DFT results

amorphous InGaO_x (In/Ga = 2/1), In atom (bonded to 6 O; 3.89 Å from the defect) at an O vacancy (charge 0; the missing O was bonded to 4 In; nearest metals In at 1.6 Å, In at 2.2 Å, In at 2.2 Å, In at 2.6 Å and In at 3.6 Å)
functional: HSE06 on r2SCAN geometries
remark: such values missed their lab check, which had only other elements; a learned potential made the glass
¹¹⁵In NQCC (C_Q): -121 MHz

interstitial H in amorphous In-Ga-Zn oxide (In:Ga:Zn = 10:1:1)
functional: DD-PBE0
remark: a learned potential made the glass; not checked against measurements
width (standard deviation) of the distribution of (+1/-1) transition levels over sites (charge -1 limited to the hydride form): 0.22 eV

gas-phase protolysis SiH3N(CH3)2 + HN(CH3)2 → SiH2(N(CH3)2)2 + H2
functional: PW6B95-D3(BJ)//ωB97X-D3(BJ)
molar reaction enthalpy Δ$_{r}$H at T = 298 K: -60.3 kJ/mol

amorphous InZnO_x (In/Zn = 5/1), O atom (bonded to 3 In and 1 Zn; 2.88 Å from the defect) at an O vacancy holding one H (charge +1; as H on metal; the missing O was bonded to 1 In and 2 Zn; nearest metals Zn at 1.8 Å, Zn at 1.9 Å, In at 2.0 Å, In at 3.2 Å and In at 3.7 Å)
functional: HSE06 on r2SCAN geometries
remark: such values missed their lab check; a learned potential made the glass
NQCC C_Q for ¹⁷O: -1.94 MHz